[DFT (PBEsol)] rhombohedral ZnMgSe2 in R-3m, rhombohedral, P dopant on a Se site (P_Se), 1 in 26: calculated maximum gap around the Fermi energy = 0.354 eV, calculated electronic gap between occupied and empty levels = 0.000 eV